Relaxed structures from a DFT study of F on O's site next to Si on Ge's site in GeO2 (P3121)

They can include metastable forms, forms that only their symmetry keeps from distorting, and reference structures, such as a clean host or a free molecule. Many lattices were held, and may come from another functional. Learned potentials proposed many of the starting structures, and made any amorphous part.

A supercell with the defect (1 F, 41 Ge, 83 O and 1 Si atoms, net moment 1 μB), relaxed in HSE06:
126
Lattice="-2.4936 4.3191 -11.3491 12.4682 -4.3191 0 -9.9746 -8.6383 0" pbc="T T T"
Ge -3.652 -6.239 -11.337
Ge 3.832 -1.969 -11.343
Si -3.84 2.454 -11.185
O -9.302 -4.78 -10.901
O 0.732 -4.723 -10.85
O -1.78 -0.378 -10.868
O -4.248 -4.686 -10.84
O 7.896 -0.512 -10.754
O -6.725 -0.384 -10.841
O 3.237 -0.419 -10.833
O 1.255 -7.319 -9.974
O -6.244 -2.971 -9.966
O -1.259 -2.98 -9.971
O 3.704 -3.029 -9.965
O 1.227 1.314 -9.982
O -3.775 1.357 -10.006
O -3.887 -7.251 -9.93
Ge -10.203 -4.325 -9.479
Ge -5.223 -4.279 -9.451
Ge -0.241 -4.298 -9.469
Ge 4.751 -4.317 -9.459
Ge -2.756 0.043 -9.485
Ge 2.256 0.016 -9.459
Ge 7.031 0.052 -9.363
O -6.263 -5.562 -8.915
O -1.264 -5.599 -8.936
O 3.756 -5.642 -8.947
O -3.761 -1.265 -8.948
O 1.24 -1.29 -8.937
O -1.262 3.04 -8.913
O 6.027 -1.242 -8.805
O -1.823 -8.204 -8.095
O -9.151 -3.94 -8.143
O -4.21 -3.869 -8.094
O 0.787 -3.903 -8.121
O 5.755 -3.916 -8.092
O -1.764 0.444 -8.114
O 3.249 0.449 -8.096
Ge -6.12 -6.652 -7.563
Ge -1.135 -6.692 -7.586
Ge 3.907 -6.722 -7.589
Ge 1.392 -2.369 -7.578
Ge -3.597 -2.329 -7.572
Ge -1.123 1.96 -7.558
Ge 6.319 -2.38 -7.514
O 0.501 -7.036 -7.109
O 3.034 -2.589 -7.051
O 7.991 -2.568 -7.077
O -4.477 -6.896 -7.048
O -6.935 -2.631 -7.027
O -1.962 -2.578 -7.042
O 0.512 1.698 -7.037
O 0.512 -10.374 -6.176
O 3.006 -6.098 -6.235
O -6.974 -6.024 -6.181
O -1.966 -6.047 -6.197
O -4.454 -1.68 -6.2
O 0.541 -1.727 -6.201
O 5.522 -1.795 -6.088
Ge 1.358 -6.344 -5.758
Ge -8.612 -6.282 -5.663
Ge -3.608 -6.266 -5.674
Ge 6.382 -6.265 -5.665
Ge -1.092 -1.961 -5.66
Ge 8.84 -1.966 -5.675
Ge 3.853 -1.962 -5.644
O 0.648 -4.816 -5.354
O 3.212 -9.07 -5.153
O 5.732 -4.735 -5.168
O 3.284 -0.397 -5.159
O -1.746 -9.069 -5.143
O -4.2 -4.72 -5.147
O -1.7 -0.421 -5.135
O -8.737 -7.343 -4.289
O -3.759 -7.337 -4.309
O 1.216 -7.337 -4.33
O 3.692 -3.051 -4.294
O 8.699 -3.058 -4.324
O -6.177 -2.985 -4.269
O -1.202 -3.038 -4.292
Ge -0.193 -4.401 -3.887
Ge -2.744 -8.643 -3.779
Ge 2.226 -8.641 -3.782
Ge -5.163 -4.299 -3.757
Ge 4.753 -4.327 -3.782
Ge 9.759 -4.323 -3.777
Ge 2.268 -0.016 -3.789
O 3.758 -5.658 -3.286
O -1.269 -5.63 -3.284
O 1.303 -1.38 -3.343
O 6.2 -1.297 -3.25
O 1.189 -9.924 -3.234
O 8.777 -5.651 -3.243
O -6.211 -5.587 -3.25
O 1.009 -4.104 -2.667
O -6.727 -8.211 -2.417
O -1.754 -8.225 -2.407
O 3.212 -8.228 -2.407
O -4.139 -3.911 -2.394
O 5.768 -3.915 -2.424
O 10.722 -3.892 -2.394
Ge 1.437 -2.525 -1.986
Ge 1.351 -10.992 -1.866
Ge -6.109 -6.678 -1.896
Ge -1.132 -6.683 -1.904
Ge 3.843 -6.694 -1.893
Ge 6.356 -2.371 -1.888
Ge -3.578 -2.36 -1.846
O 2.995 -11.234 -1.363
O 5.473 -6.956 -1.355
O -4.473 -6.923 -1.363
O 0.498 -6.935 -1.362
O 3.127 -2.675 -1.443
O 8.006 -2.585 -1.379
O -1.958 -2.488 -1.198
O -4.441 -10.36 -0.493
O 0.504 -10.39 -0.463
O 7.963 -6.054 -0.514
O -6.967 -6.021 -0.527
O -1.982 -6.004 -0.54
O 2.989 -6.013 -0.533
F 0.139 -1.355 -0.139
Ge 3.864 -10.578 -0.002
Ge -3.616 -6.246 -0.007
Ge 1.35 -6.246 -0.008
Ge 3.873 -1.976 -0.035
